Simulation summary

[DFT-r2SCAN] spinel MgCr2S4: net moment = 0.86 μB per atom
[r2SCAN with spin-orbit coupling] Au3SnP7 in P2_1/m: inversion energy by r2SCAN (negative if inverted) = 0.71 eV
[DFT-r2SCAN] GdHfB4 in P6/mmm: shear modulus = 200 GPa, Young's modulus = 452 GPa
[DFT-r2SCAN] HfZrZn2 in Fm-3m, (331) surface: surface energy = 2.00 J/m²